reaction RuO(EtCp)* → RuO* + (EtCp)* on Ru(0001) by optB88-vdW//rev-vdW-DF2 (remark: the same calculation in rev-vdW-DF2 missed its lab check; DFT didn't follow the whole path) -> intrinsic activation energy of the surface step, from the adsorbed reactant 1.25 eV